Computed values

When cadmium silicon phosphide chalcopyrite (-0.8% uniaxial strain along [110]) is calculated with HSE06, the electron effective mass is 0.33 m0.
We ran SG4 on C22H12Se4 in P-1 and found that its electron effective mass is 2.02 m0.
We ran PBEsol on Cu₂K₂STe in No. 38 and found that its electron effective mass is 0.33 m0.
We ran HSE06 on chalcopyrite cadmium tin phosphide (+2% biaxial strain in the (100) plane) and found that its electron effective mass is 0.08 m0. In experiments on unstrained CdSnP2 (chalcopyrite, I-42d), the electron mass is 0.036 m_e (300 K).
We ran r2SCAN on BiAg₂LaS₄ in No. 10 and found that its electron effective mass is 0.33 m0.
We ran LDA on C4H8Cl2N8Zn in P21/c (remark: doubtful) and found that its electron effective mass is 2.67 m0.
When Zr₂HfS₃Se₃ in No. 8 (-0.8% biaxial strain in the (001) plane) is calculated with rev-vdW-DF2 (remark: doubtful), the electron effective mass is 0.50 m0.
We ran r2SCAN on NiMnS₂O₈ in No. 164 (remark: doubtful) and found that its electron effective mass is 5.21 m0.
We ran r2SCAN on Sr₉Te₂SeC₉ in No. 189 (on the lattice of Ca9Te2SeC9) and found that its electron effective mass is 1.27 m0.
When sulfur in No. 58 (+3% biaxial strain in the (001) plane) is calculated with r2SCAN+D3(BJ), the electron effective mass is 1.00 m0.
When PtSrH₄ in No. 71 (+2.25% shear strain between [001] and [100]) is calculated with HISS, the electron effective mass is 0.30 m0.
When titanium dioxide(B) in No. 12 is calculated with r2SCAN, the electron effective mass is 2.11 m0. Measurements on TiO2 (anatase, I41/amd) find an electron mass of 1 m_e (single crystal).
When MnHgF₆ in No. 12 is calculated with r2SCAN+rVV10 (remark: doubtful), the electron effective mass is 2.22 m0.
When C₄H₁₀N₂O₄ in No. 56 (+1% biaxial strain in the (010) plane) is calculated with r2SCAN+D3(BJ)-ATM, the electron effective mass is 2.91 m0.
When BeCdSnPbP4 in I-4 is calculated with TASK, the electron effective mass is 0.20 m0.
When InSc3O6 in Cm is calculated with TPSS, the electron effective mass is 0.59 m0.